Calculated properties

When W(CO)6 adsorbed on a full inhibitor layer of butanethiol (bound by BuSH → C4H9S* + ½ H2; 5.6 per nm²), less one molecule per cell, on clean TiN(100) (1.78 nm² supercell) is calculated with r2SCAN+rVV10 (remark: not checked against measurements; a structure isn't fully relaxed; the reference layer relaxed to a lower form), the adsorption energy of the intact molecule, negative when bound is -0.48 eV.